DFT results

r2SCAN gives Mn4Se5S [C2/m] a local magnetic moment on S of 0.03 Bohr magnetons. r2SCAN gives monoclinic MgNiIr2 [C2/m] a local magnetic moment on Ni of 0.73 Bohr magnetons and a local magnetic moment on Ir of 0.20 Bohr magnetons.